Calculated properties

When rhombohedral TiTaNb2Co8 (space group R3m) ((0001) in-plane biaxial strain of -3%) is calculated with MACE-MPA-0 (machine-learned potential), the energy relative to the unstrained cell is 25.77 meV/atom and the mean in-plane stress, positive in tension is -11.48 GPa.
When GaAl2AsSb2 (space group P3m1) (+1% biaxial strain in the (11-20) plane) is calculated with PET-MAD-S 1.6 (machine-learned potential), the energy relative to the unstrained cell is 1.866 meV/atom and the mean in-plane stress, positive in tension is 1.115 GPa.
When hexagonal Ni3Pd (space group P-6m2) is calculated with EAM (force field), the bulk modulus is 141 GPa.
We ran DFT-r2SCAN on trigonal Hf2ZrSe4Te2 (space group P3m1) and found that its calculated band gap is 0.0 eV.
When cubic cobalt monoxide (space group Fm-3m) is calculated with r2SCAN+rVV10 (remark: not the ground state), the net moment is 1.5 μB/atom.
When rhombohedral HfTiC2 (space group R-3m) ((0001) in-plane biaxial strain of -2.25%) is calculated with DFT-r2SCAN, the strain normal to the (0001) plane is 1.173 %.
We ran DFT-PBEsol on trigonal Ga5Al5C6N2 (space group P3m1) (+3.6% shear, axes [11-20] and [1-100]) and found that its calculated smallest direct gap is 0.820 eV.
We ran PET-OMat-S (machine-learned potential) on Ni4Si3Ge (space group Pm) (-1.5% biaxial strain in the (010) plane) and found that its energy relative to the unstrained cell is 1.267 meV/atom and its mean in-plane stress, positive in tension is -1.029 GPa.
When trigonal BaSr2O3 (space group P-3m1) (under uniaxial strain of -2% in the [0001] direction) is calculated with DFT-PBEsol, the calculated smallest direct gap is 2.632 eV.
When orthorhombic SrY2CoO5 (space group Immm) ((001) in-plane biaxial strain of +1.2%) is calculated with DFT-PBEsol (remark: doubtful: the k-mesh, or the interpolation on it, may be too coarse), the net moment is 0.2 μB/atom.
When tetragonal LiSr4Mg (space group I422) is calculated with MACE-MPA-0 (machine-learned potential), the bulk modulus is 15 GPa.
We ran DFT-r2SCAN on tetragonal PbBr2 (lead dibromide) (space group P42/mnm) ((001) in-plane biaxial strain of +1%) and found that its mean electron mass is 0.33 m_e.
When orthorhombic InGaAlAs3 (space group Pmm2) (uniaxial [001] strain of +1.5%, laterally clamped) is calculated with DFT-PBEsol, the mean electron mass is 0.03 m_e.
When rhombohedral B2Se3 (boron selenide) (space group R-3c) is calculated with r2SCAN+rVV10, the mean electron mass is 0.33 m_e.
We ran SCAN on t-hafnium dioxide (-1.5% (001) biaxial strain, out-of-plane dimension fixed) and found that its energy relative to the unstrained cell is 11.65 meV/atom and its mean in-plane stress, positive in tension is -10.78 GPa.
We ran DFT-PBEsol on MnP-type palladium monosilicide (space group Pnma) and found that its longest distance from Pd to its first shell of neighbours is 2.882 Å.